Simulation summary

interstitial O solute at the θ-CuAl2 symmetric tilt grain boundary with boundary plane (101) and tilt axis [010], number of solute atoms per unit GB area = 1.08 nm⁻² / DFT-r2SCAN (remark: not checked against measurements; a lower structure of the clean boundary exists) / lowest segregation energy relative to the same kind of site in bulk CuAl2 (negative if bound): -0.54 eV